HSE06 predicts that CoPtSi4 (space group P4/mmm) (at 3 GPa) has a DOS within ~0.2 eV of E_F of 0.199 states/eV per atom.

PBEsol gives LaPtPdAu (space group No. 47) a resistivity ρ at 300 K of 13 micro-ohm cm.